Computed values

hexagonal Al3 C5 Ti3 (P6_3/mmc, no. 194) (under 5 GPa) was studied in PBEsol, where its mean atomic volume equals 10 Å^3/atom.